Simulation summary

Task: estimate the r²SCAN+rVV10 result for antipolar orthorhombic (Pbca) HfO2 with Al on 6.25% of the cation sites and Nb on 6.25% of the cation sites (clamped to the polar phase's (001) plane at 0% biaxial strain, in its own lowest orientation, one quasi-random Hf28Al2Nb2O64 cell).
Answer: cell volume normalised by the number of cation sites 32.60 Å^3 and average in-plane stress (positive = tensile, negative = compressive) 3.3 GPa

Q: What does DFT (r2SCAN) give for a pair made of Ti replacing Hf and N replacing O in baddeleyite-type HfO<sub>2</sub> (charge -1, on the O site with 4 Hf at 2.14 to 2.25 Å, atom: Ti with 1 N at 1.94 Å and 6 O at 1.96 to 2.35 Å, part of the defect)?
A: The ground-state Bader charge of Ti is 2.25 e.

Q: What does ωB97M-V//ωB97X-D3(BJ) give for the product complex of the gas-phase ligand exchange Ga(CH3)3 + Al(N(CH3)2)3 → Ga(N(CH3)2)(CH3)2 + Al(N(CH3)2)2(CH3) (singlet) (remark: not checked against measurements)?
A: The enthalpy minus the summed enthalpies of the isolated reactants, all at 298 K is -196.8 kJ/mol.

Q: What does B2GP-PLYP-D3(BJ)//ωB97X-D3(BJ) give for gaseous Y(iPr)Cl2 (name: dichloro(isopropyl)yttrium) (remark: not checked against measurements)?
A: The ionization energy without geometry relaxation is 8.42 eV, the adiabatic ionization energy (AIE) is 7.58 eV, the EA (vertical) is 0.84 eV, the AEA is 1.05 eV and the VDE (anion) is 1.18 eV.